Computed values

| Compound | Space group | Method | Result |
|---|---|---|---|
| Heusler LuPd2In | Fm-3m | r²SCAN | mean phonon frequency (Lu) 102 cm-1; mean phonon frequency (Pd) 93 cm-1; mean phonon frequency (In) 118 cm-1 |
| Ba2Cu3O5 | Immm | r²SCAN | mean phonon frequency (Ba) 104 cm-1; mean phonon frequency (Cu) 194 cm-1; mean phonon frequency (O) 330 cm-1 |
| Y3SbO7 | P-1 | r²SCAN | mean phonon frequency (Y) 189 cm-1; mean phonon frequency (Sb) 246 cm-1; mean phonon frequency (O) 431 cm-1 |
| BiInS | C2/m | r2SCAN+rVV10 | mean phonon frequency (Bi) 79 cm-1; mean phonon frequency (In) 112 cm-1; mean phonon frequency (S) 217 cm-1 |
| ordered AgI0.75Br0.25 | I-42m | r2SCAN+rVV10 | mean phonon frequency (Ag) 67 cm-1; mean phonon frequency (I) 85 cm-1; mean phonon frequency (Br) 106 cm-1 |
| CrSbTe | P213 | r²SCAN | mean phonon frequency (Cr) 202 cm-1; mean phonon frequency (Sb) 119 cm-1; mean phonon frequency (Te) 117 cm-1 |
| stannite Cu2ZnGeSe4 | - | r²SCAN | mean phonon frequency (Cu) 124 cm-1; mean phonon frequency (Zn) 137 cm-1; mean phonon frequency (Ge) 189 cm-1; mean phonon frequency (Se) 160 cm-1 |
| Ca3V2O3S4 | P63 | r²SCAN | mean phonon frequency (Ca) 162 cm-1; mean phonon frequency (V) 300 cm-1; mean phonon frequency (O) 422 cm-1; mean phonon frequency (S) 225 cm-1 |
| beta-VO(SO4) | Pnma | r2SCAN+U | mean phonon frequency (V) 330 cm-1; mean phonon frequency (S) 693 cm-1; mean phonon frequency (O) 512 cm-1 |
| Ti4Ge3Si | P21/m | r²SCAN | mean phonon frequency 231 cm-1; Debye temperature of the mean phonon frequency 442 K; widest phonon gap 41 cm-1; zero point energy 42.9 meV/atom; isochoric specific heat at 298 K 0.408 J/(g K) |
| CsH2PO3 | P2_1/c | r²SCAN | mean phonon frequency (Cs) 58 cm-1; mean phonon frequency (H) 1518 cm-1; mean phonon frequency (P) 562 cm-1; mean phonon frequency (O) 447 cm-1 |
| CaAlB3O7 | Cmme | r²SCAN | mean phonon frequency (Ca) 177 cm-1; mean phonon frequency (Al) 429 cm-1; mean phonon frequency (B) 853 cm-1; mean phonon frequency (O) 584 cm-1 |
| Cs2NaAgF6 | Fm-3m | r²SCAN | mean phonon frequency (Cs) 73 cm-1; mean phonon frequency (Na) 180 cm-1; mean phonon frequency (Ag) 191 cm-1; mean phonon frequency (F) 233 cm-1 |
| BaMo3Se3 | P6_3/m | r²SCAN | mean phonon frequency (Ba) 74 cm-1; mean phonon frequency (Mo) 210 cm-1; mean phonon frequency (Se) 141 cm-1 |
| ordered Na2AgAs0.5P0.5 | Amm2 | r²SCAN | mean phonon frequency (Na) 139 cm-1; mean phonon frequency (Ag) 103 cm-1; mean phonon frequency (As) 135 cm-1; mean phonon frequency (P) 215 cm-1 |
| InAsTe3 | P2_1/m | r2SCAN+rVV10 | mean phonon frequency 98 cm-1; Debye temperature of the mean phonon frequency 188 K; widest phonon gap 0 cm-1; zero point energy 18.3 meV/atom; isochoric specific heat at 298 K 0.213 J/(g K) |